Within r2SCAN+rVV10, the yttrium platinum oxide Y₂Pt₂O₇ (Fd-3m) is found to have an E_form of -2.30 eV atom⁻¹.

W2Os3Ir3 (P21/m) was studied in DFT (PBEsol), where its magnetization M equals 0.00 μB/atom.

Within r2SCAN+rVV10, the Mo-Sn-Bi compound Mo₁₅Sn₂Bi₃ (P4/mmm) is found to have a magnetization M of 0.00 μB/atom.

the iron cobalt germanide Fe₃Co₄Ge (P4/mmm) was studied in DFT (r2SCAN), where its magnetization M equals 1.97 μB/atom.

FeNbO4 (I41md) was studied in r2SCAN+U, where its density ρ equals 5.28 g/cm³ and its formation energy with respect to competing phases equals 32 meV per atom.

Within HSEsol, CaCu₁₆Be₇SnSi₇Te₃₂ (P-42m) is found to have a mean atomic volume of 25.2 A^3/atom.

The (100) surface of Na5Mg10In4GaTe20 (P21) was studied in r2SCAN+rVV10, where its specific surface energy equals 0.38 J m-2.

Within DFT (r2SCAN), the Ta-Fe-Ru compound Ta₃Fe₂Ru₂ (I4/mmm) is found to have a mean atomic volume of 14.8 A^3/atom.

Within hybrid DFT (HSE06), Al₂AsS (P-3m1) is found to have an E_form of -0.71 eV atom⁻¹.

the magnesium mercury telluride MgHg₄Te₅ (I-4m2) was studied in r2SCAN+rVV10, where its theoretical band-gap energy equals 0.10 eV.

Within r2SCAN+U, KCu₃Ni₃In(P₂O₇)₄ (P2) is found to have a mean atomic volume of 11.1 A^3/atom.

Within r2SCAN+rVV10, the magnesium indium tin arsenide Mg₃In₂Sn₃As₈ (P-42m) is found to have a density ρ of 4.73 g/cm³, a formation energy with respect to competing phases of 25 meV per atom and a cohesive energy Ec of 3.22 eV atom⁻¹.

Within DFT (r2SCAN), the (0001) Hf₂Zr₂Hg₂CN₂ surface (P-3m1) is found to have a specific surface energy of 0.88 J m-2.

the nickel platinum selenide Ni₂PtSe₄ (R-3m) was studied in DFT (r2SCAN), where its compression modulus equals 50 GPa.

Within DFT (r2SCAN), half-Heusler HfPtPb (F-43m) is found to have a mean atomic volume of 22.1 A^3/atom.

Within DFT (r2SCAN), the (100) Hf₃GeO₈ surface (I-42m) is found to have a specific surface energy of 1.68 J m-2.